1. orthorhombic TiAg (space group Pmma): DFT-PBEsol (remark: without LO-TO splitting) maximum zone-center phonon frequency (no LO-TO splitting) 232 cm^-1
2. TiNbC2 (space group Pmm2): DFT-PBEsol (remark: without LO-TO splitting) maximum zone-center phonon frequency (no LO-TO splitting) 571 cm^-1
3. orthorhombic LuCN2F (space group Cmcm): DFT-PBEsol (remark: without LO-TO splitting) maximum zone-center phonon frequency (no LO-TO splitting) 2105 cm^-1
4. monoclinic Bi2Br4ICl (space group Cm): MACE-MPA-0+D3(BJ) (machine-learned potential) (remark: without LO-TO splitting) maximum zone-center phonon frequency (no LO-TO splitting) 208 cm^-1
5. δ-AuSn (space group P63/mmc), -0.5% strain applied along the [11-20] axis: DFT-PBEsol (remark: doubtful: the k-mesh, or the interpolation on it, may be too coarse; without LO-TO splitting) maximum zone-center phonon frequency (no LO-TO splitting) 162 cm^-1
6. RbScO2 (space group P63/mmc), +1% uniaxial strain along [1-100]: DFT-r2SCAN (remark: without LO-TO splitting) maximum zone-center phonon frequency (no LO-TO splitting) 597 cm^-1
7. hexagonal KBrF2 (space group P63/mmc), fixed RbBrF2 cell: PET-MAD-S 1.6 (machine-learned potential) (remark: without LO-TO splitting) maximum zone-center phonon frequency (no LO-TO splitting) 474 cm^-1
8. rhombohedral LiBa2AgBr6 (space group R3): DFT-PBEsol (remark: without LO-TO splitting) maximum zone-center phonon frequency (no LO-TO splitting) 232 cm^-1